When the (001) surface of HgCd$_2$ intermetallic [I4/mmm, tetragonal] (13.0 Å thick) is calculated with DFT (PBEsol), the surface energy σ is 0.86 J m-2.
When the (100) surface of Zr$_2$TiGe$_2$ (zirconium titanium germanide) [P4/mbm, tetragonal] (10.4 Å thick) is calculated with DFT-LDA (remark: doubtful: it includes the strain energy of another functional's geometry), the surface energy σ is 2.47 J m-2.
When the (110) surface of FeAl intermetallic [Imma, orthorhombic] (9.6 Å thick) is calculated with DFT-LDA (remark: doubtful: it includes the strain energy of another functional's geometry), the surface energy σ is 2.59 J m-2.
We ran r2SCAN meta-GGA on the (11$\bar{2}$0) surface of HfTiNbN$_3$ (hafnium titanium niobium nitride) [P3m1, trigonal] (9.3 Å thick) and found that its surface energy σ is 2.54 J m-2.
When the (010) surface of Sr$_2$HfTe$_4$ (strontium hafnium telluride) [Pbam, orthorhombic] (6.6 Å thick) is calculated with r2SCAN meta-GGA, the surface energy σ is 0.52 J m-2.
We ran HSE12 on the (100) surface of CdZn$_4$SSe$_4$ [I$\bar{4}$m2, tetragonal] (4.0 Å thick) (remark: doubtful: it includes the strain energy of another functional's geometry) and found that its surface energy σ is 0.29 J m-2.
When the (110) surface of chalcopyrite CuGaSe2 [I-42d] (7.9 Å film) is calculated with PET-MAD-S 1.6 (machine-learned potential), the surface energy σ is 0.43 J m-2.
When the (100) surface of TaTi$_2$Si$_3$ (tantalum titanium silicide) [P2/m, monoclinic] (8.4 Å thick) is calculated with DFT (PBEsol), the surface energy σ is 2.02 J m-2.
When the (110) surface of V3Ni2 [I4/mmm] (5.3 Å film) is calculated with r2SCAN meta-GGA, the surface energy σ is 2.88 J m-2.
We ran vdW-DF-cx on the (010) surface of Hg2Zn3S4Se [Cm] (5.9 Å film) (remark: doubtful: it includes the strain energy of another functional's geometry) and found that its surface energy σ is 0.61 J m-2.
We ran r2SCAN meta-GGA on the (110) surface of Ta$_4$Ru$_3$Al intermetallic [P4/mmm, tetragonal] (6.3 Å thick) and found that its surface energy σ is 2.21 J m-2.
When the (11$\bar{2}$0) surface of Al$_5$P$_2$AsSb$_2$ [R3m, rhombohedral] (6.1 Å thick) is calculated with DFT (PBEsol), the surface energy σ is 0.73 J m-2.